Simulation summary

Formula & Space group & Functional & Hull distance [meV/atom] & Cohesive energy (E_coh) [eV per atom] & Density [g/cm^3] \\
\hline
C₄H₂ClN₃O₂ & Pna2₁, No. 33 & r2SCAN+rVV10 & 512 & 4.78 & 1.90 \\